Computed values

Mg2Ca2Se3S [Amm2]
functional: GGA-PBEsol
hole mass (harmonic mean over directions): 0.394 m_e
highest zone-centre vibration of the computed cell: 348.0 cm⁻¹

Zn4BeS4Te [R3m], uniaxial [11-20] strain of -3.6%
functional: HSE
remark: without LO-TO splitting
top optical phonon: 604 cm⁻¹

HfLiNi [I4mm]
functional: optPBE-vdW
density of states within about 0.2 eV of the Fermi level: 0.498 states/eV per atom
mean Fermi velocity: 3.611 10⁵ m/s

InAl3P3Bi [P3m1]
functional: DFT-LDA
volume: 24 Å³ per atom